Simulation summary

With r2SCAN meta-GGA, we obtain for La<sub>5</sub>Ni<sub>6</sub>In<sub>11</sub> (space group Cmmm) an rms atomic displacement of lanthanum per Cartesian direction at 0 K of 0.037 Å, an rms atomic displacement of nickel per Cartesian direction at 0 K of 0.048 Å and an rms atomic displacement of indium per Cartesian direction at 0 K of 0.039 Å.
With r2SCAN meta-GGA, we obtain for BaSrCu<sub>2</sub>O<sub>4</sub> (space group Amm2) an rms atomic displacement of barium per Cartesian direction at 0 K of 0.035 Å, an rms atomic displacement of strontium per Cartesian direction at 0 K of 0.042 Å, an rms atomic displacement of copper per Cartesian direction at 0 K of 0.041 Å and an rms atomic displacement of oxygen per Cartesian direction at 0 K of 0.062 Å.
With r2SCAN meta-GGA, we obtain for monoclinic Ba<sub>2</sub>MgSi<sub>2</sub>O<sub>7</sub> an rms atomic displacement of barium per Cartesian direction at 0 K of 0.037 Å, an rms atomic displacement of magnesium per Cartesian direction at 0 K of 0.050 Å, an rms atomic displacement of silicon per Cartesian direction at 0 K of 0.042 Å and an rms atomic displacement of oxygen per Cartesian direction at 0 K of 0.060 Å.
With r2SCAN meta-GGA, we obtain for AcTiAsO2 (space group Cmcm) an rms atomic displacement of actinium per Cartesian direction at 0 K of 0.028 Å, an rms atomic displacement of titanium per Cartesian direction at 0 K of 0.049 Å, an rms atomic displacement of arsenic per Cartesian direction at 0 K of 0.039 Å and an rms atomic displacement of oxygen per Cartesian direction at 0 K of 0.056 Å.
Calculations on epsilon-Cu3Sb (space group Pmmn) with r2SCAN meta-GGA yield an rms atomic displacement of copper per Cartesian direction at 0 K of 0.052 Å and an rms atomic displacement of antimony per Cartesian direction at 0 K of 0.038 Å.
With r2SCAN meta-GGA, we obtain for Ca<sub>4</sub>MgAu (space group F-43m) an rms atomic displacement of calcium per Cartesian direction at 0 K of 0.062 Å, an rms atomic displacement of magnesium per Cartesian direction at 0 K of 0.071 Å and an rms atomic displacement of gold per Cartesian direction at 0 K of 0.046 Å.
Calculations on Ba<sub>2</sub>HfMoO<sub>6</sub> (space group I4/mmm) with r²SCAN+U yield an rms atomic displacement of barium per Cartesian direction at 0 K of 0.036 Å, an rms atomic displacement of hafnium per Cartesian direction at 0 K of 0.026 Å, an rms atomic displacement of molybdenum per Cartesian direction at 0 K of 0.029 Å and an rms atomic displacement of oxygen per Cartesian direction at 0 K of 0.059 Å.
With r2SCAN meta-GGA, we obtain for SrGeV<sub>2</sub>O<sub>8</sub> (space group C2/c) an rms atomic displacement of strontium per Cartesian direction at 0 K of 0.043 Å, an rms atomic displacement of germanium per Cartesian direction at 0 K of 0.035 Å, an rms atomic displacement of vanadium per Cartesian direction at 0 K of 0.038 Å and an rms atomic displacement of oxygen per Cartesian direction at 0 K of 0.060 Å.